tetragonal Au2GaY3 (P4/mmm, #123), uniaxially strained by +0.75% along [100] | rMS-RPBEl | electronic DOS in a window of about ±0.2 eV centered on the Fermi energy 0.549 states/eV per atom | ΔE vs. the undeformed cell 0.341 meV/atom | uniaxial stress σ (positive in tension) 0.509 GPa
rhombohedral CdO4Sc2 (R3m, #160) | r2SCAN meta-GGA (remark: doubtful: two programs disagree under PBEsol) | hole effective mass mh* harmonically averaged over directions 1.658 m0
orthorhombic LiMgO3Tl (Imm2, #44) | r2SCAN meta-GGA | theoretical smallest direct gap 1.843 eV
orthorhombic AlCo5 (Amm2, #38) | DFT (PBEsol) | atomic volume 10.7 Å³/atom
Cd2Zn3Te5 (I-4m2) | GAM | ΔHf -0.35 eV per atom
trigonal Cu2In2Sb (P-3m1, #164) | HSE06 hybrid DFT | atomic volume 21.2 Å³/atom
ScZrZn (P4/nmm) | DFT (PBEsol) | basal-plane ρλ 13.33 10⁻¹⁶ Ω m² | ρλ along the c-axis 29.60 10⁻¹⁶ Ω m² | polycrystalline Poisson's ratio ν (Hill average) 0.286 | polycrystalline longitudinal sound velocity 5.007 km/s | speed of sound (shear waves, polycrystal) 2.740 km/s | θD from elastic constants 336.2 K
orthorhombic B4GaTi3 (Pmmm, #47) | r2SCAN meta-GGA | electron-phonon resistivity at 300 K 26.6 μΩ-cm
monoclinic Ag2GeHgS3Te (Cm, #8) | HSE06 hybrid DFT | theoretical Eg 0.86 eV
ScInWO6 (P-31c) | MACE-MPA-0+D3(BJ) (machine-learned potential) (remark: without LO-TO splitting) | highest phonon wavenumber at q = 0 (without LO–TO splitting) 788 1/cm
trigonal Mg2PbS3 (P-3m1, #164) | DFT (PBEsol) (remark: without LO-TO splitting) | highest phonon wavenumber at q = 0 (without LO–TO splitting) 339 1/cm
hexagonal Mg4O9Ta2 (P6_3/m, #176) | DFT (PBEsol) | me* 0.91 m0
L10 AuCu, uniaxially strained by -1% along [100] | PET-OMAD-S (machine-learned potential) | lowest q = 0 optical phonon frequency ν_opt (minus sign if imaginary) 141.9 1/cm
monoclinic B4LuY3 (Cm, #8), (001)-plane biaxial strain: +1.6% | r2SCAN meta-GGA | distance from Y to its farthest first-shell neighbor 2.747 Å | out-of-plane strain normal to (001) -0.987 %
CdZn3Se4 (P-4m2), -0.75% biaxial strain in the (110) plane | Stillinger-Weber (force field) | lowest q = 0 optical phonon frequency ν_opt (minus sign if imaginary) 61.09 1/cm
tetragonal AgBaGe2Mg (I-4m2, #119) | DFT (PBEsol) | electronic DOS in a window of about ±0.2 eV centered on the Fermi energy 0.264 states/eV per atom | VRH shear modulus G 39.11 GPa | Young's modulus E in the Hill approximation 95.58 GPa | C11 105.8 GPa | C12 29.32 GPa | C13 38.01 GPa
tetragonal MnAl (manganese aluminum) (P4/mmm, #123) | DFT (PBEsol) | lowest q = 0 optical phonon frequency ν_opt (minus sign if imaginary) 340.3 1/cm
tetragonal AgLaMg (I4/mmm, #139) | LDA+SOC | electronic DOS in a window of about ±0.2 eV centered on the Fermi energy 1.025 states/eV per atom
cubic CoNi7 (Fm-3m, #225), using the CoIr7 cell parameters | WC | electronic DOS in a window of about ±0.2 eV centered on the Fermi energy 2.068 states/eV per atom | spin polarization ratio near the Fermi energy -84.02 % | maximum site-projected spin moment 2.013 μB
tetragonal CdTi2 (I4/mmm, #139) | DFT (PBEsol) | lowest q = 0 optical phonon frequency ν_opt (minus sign if imaginary) 108.9 1/cm
tetragonal Al2InP3 (I-4m2, #119), (001)-plane biaxial strain: +1% | PET-OMat-S (machine-learned potential) | atomic volume 22.8 Å³/atom
cubic NiPtV6 (Pm-3, #200) | PET-OMat-S (machine-learned potential) | VRH shear modulus G 88.93 GPa | Young's modulus E in the Hill approximation 232.3 GPa | C11 374.5 GPa | C12 111.8 GPa | C44 68.19 GPa | polycrystalline Poisson's ratio ν (Hill average) 0.306
orthorhombic Al2AsGaP2 (Imm2, #44) | PET-OMat-S (machine-learned potential) | atomic volume 21.7 Å³/atom
rhombohedral Al5AsN2P2 (R3m, #160), under uniaxial strain of -3% in the [1-100] direction, other dimensions fixed | HSE06 hybrid DFT | electronic DOS in a window of about ±0.2 eV centered on the Fermi energy 0.026 states/eV per atom | ΔE vs. the undeformed cell 8.484 meV/atom | uniaxial stress σ (positive in tension) -5.640 GPa
tetragonal Be2Cd2MgTe5 (I-4m2, #119) | PET-MAD-S 1.6 (machine-learned potential) | bulk modulus 44 GPa
tetragonal Fe2MoNSc (P4/mmm, #123), using the MoFe2GaN cell parameters | HSE06 hybrid DFT | maximum site-projected spin moment 2.528 μB
Al8P3As4Sb (Pm) | r2SCAN+D3(BJ)-ATM (remark: doubtful: it includes the strain energy of another functional's geometry) | ΔHf -0.58 eV per atom
rhombohedral AlCoF6 (R-3, #148) | DFT-LDA | electronic DOS in a window of about ±0.2 eV centered on the Fermi energy 0.888 states/eV per atom | spin polarization ratio near the Fermi energy -100 % | maximum site-projected spin moment 3.099 μB
rhombohedral Br2Cl3IPb3 (R3, #146) | rVV10 | ΔHf -1.22 eV per atom
ZrNi2Si2 (I4/mmm), +2.4% biaxial strain in the (001) plane | WC | electronic DOS in a window of about ±0.2 eV centered on the Fermi energy 0.530 states/eV per atom
NbCu2Al (P63/mmc) | DFT (PBEsol) (remark: without LO-TO splitting) | highest phonon wavenumber at q = 0 (without LO–TO splitting) 353 1/cm
rhombohedral IrMo3Zr2 (R-3m, #166), [11-20], [1-100] shear strain component = +4.5% | r2SCAN meta-GGA | lowest q = 0 optical phonon frequency ν_opt (minus sign if imaginary) 107.1 1/cm